First-principles data

[r2SCAN+rVV10] Ge₂IrTe₂Se₂ (C2/m, no. 12), 193Ir nuclear gamma resonance (NGR) spectrum: Ir Mössbauer isomer shift with respect to iridium metal = -0.29 mm/s
[r2SCAN+U] Sn2VF6 (P-3m1): max. atomic-sphere spin moment ms = 2.31 μB
[DFT-HSE06] SnSbSe (R-3m, no. 166): calculated bandgap energy = 0.22 eV
[r2SCAN+rVV10] In₄SnSe₈ (R3m, no. 160): hole effective mass mh* in the (001) plane = 1.2 m_e, c-axis hole effective mass = 1.4 m_e